Simulation summary

rock-salt ScSe, Li on the Sc site (Li$_\text{Sc}$), 1-in-16 replacement | hybrid DFT (HSE06) | electronic DOS in a window of about ±0.4 eV centered on the Fermi energy: 0.431 states/eV per atom